Simulation summary

With r2SCAN, we obtain for the Y-Os compound Y5Os3 [P4/ncc] a theoretical band gap Eg of 0.00 eV. With HSE06, we obtain for CuHgBe2InTe5 [P21] a theoretical minimum direct energy gap of 1.68 eV, a theoretical band-gap energy (incl. SOC) of 1.36 eV, a density ρ of 6.21 g/cc and a signed distance to the hull of all other phases (positive above) of 34 meV/atom. Calculations on CsGdIn7Ga3Te12 [I222] with r2SCAN+rVV10 (remark: the magnetic order is undecided) yield a magnetic moment of 0.29 μ_B/atom. With r2SCAN, we obtain for the yttrium nickel antimonide YNi4Sb2 [I4/mcm] a density ρ of 8.44 g/cc, a signed distance to the hull of all other phases (positive above) of 69 meV/atom, an atomization energy per atom of 4.40 eV atom⁻¹ and a N(EF) of 0.53 per eV per atom. Calculations on Cs2NaSbBr6 [Fm-3m] with r2SCAN+rVV10 yield a V/N of 35.5 Å³/atom. Calculations on the (101) facet of lithium palladium scandium telluride LiPd2ScTe2 [I-42d] with r2SCAN (remark: on (101), with the saddle 0.08 eV below the gas) yield a dissociative adsorption barrier of gas-phase H2 (r2SCAN) of 0 eV. Calculations on Zn23GaCr7TaN32 [Cm] with r2SCAN yield a V/N of 11.4 Å³/atom. With r2SCAN+U, we obtain for SrNiSi2O6 [C2/c] a maximum local magnetic moment of 1.73 Bohr magnetons, a net magnetization of 0.00 T and a min(E_non-FM) − EFM of -2 meV per magnetic atom.